{"formula": "(001) monoclinic YNiAu surface", "sg": "P21/c, no. 14", "case": "10.3 Å thin film", "xc": "DFT (LDA)", "work function [eV]": 3.82}
{"formula": "(100) tetragonal Pt4Cu surface", "sg": "I4/m, no. 87", "case": "9.1 Å thin film", "xc": "DFT-HSE06", "work function [eV]": 5.20}
{"formula": "(001) orthorhombic ScNbB3 surface", "sg": "Cmcm, no. 63", "case": "7.8 Å thin film", "xc": "DFT-r2SCAN", "work function [eV]": 3.79}
{"formula": "(010) orthorhombic NbMo4 surface", "sg": "Fmmm, no. 69", "case": "4.5 Å thin film", "xc": "DFT-r2SCAN", "work function [eV]": 4.48}
{"formula": "V4CrMn", "sg": "P4/mmm", "case": "(110) surface, 4.1 Å film", "xc": "DFT-r2SCAN", "work function [eV]": 4.63}
{"formula": "MnGe", "sg": "P6/mmm", "case": "(10-11) surface, 10.8 Å film", "xc": "DFT-HSE06", "work function [eV]": 4.47}
{"formula": "FeCo5", "sg": "P-3m1", "case": "(10-10) surface, 6.8 Å film", "xc": "DFT-PBEsol", "remark": "doubtful: the cells may differ in a second way, such as a distortion that only some of them made, so their differences needn't come from the stated change", "work function [eV]": 4.88}
{"formula": "(100) tetragonal Y5SnSe4 surface", "sg": "I4/m, no. 87", "case": "9.2 Å thin film", "xc": "DFT-PBEsol", "work function [eV]": 3.06}
{"formula": "(110) monoclinic OsSbTe surface", "sg": "P21/c, no. 14", "case": "8.9 Å thin film", "xc": "optB88-vdW", "work function [eV]": 4.69}
{"formula": "(010) monoclinic Sc3SiTe2 surface", "sg": "C2/m, no. 12", "case": "6.0 Å thin film", "xc": "HSE12", "work function [eV]": 3.71}
{"formula": "(110) tetragonal ordered Mg0.5Zn2.5Hf2 surface", "sg": "P4/mmm, no. 123", "case": "4.6 Å thin film", "xc": "DFT-r2SCAN", "work function [eV]": 4.02}
{"formula": "NbNi3", "case": "film, in (0001) orientation,, t ≈ 13 Å, outermost Nb atoms replaced with Ti", "xc": "DFT-HSE06", "work function [eV]": 4.71}
{"formula": "(100) tetragonal MgPdGa surface", "sg": "I4mm, no. 107", "case": "8.1 Å thin film", "xc": "r²SCAN+rVV10", "work function [eV]": 3.90}
{"formula": "(11-20) rhombohedral Ta2VC2 surface", "sg": "R-3m, no. 166", "case": "9.2 Å thin film", "xc": "DFT-PBEsol", "work function [eV]": 3.72}
{"formula": "(11-20) hexagonal Sc4InC2S surface", "sg": "P-6m2, no. 187", "case": "5.0 Å thin film", "xc": "DFT-PBEsol", "work function [eV]": 3.37}
{"formula": "(110) cubic ZrIr2Zn surface", "sg": "Fm-3m, no. 225", "case": "4.4 Å thin film", "xc": "DFT-HSE06", "work function [eV]": 4.25}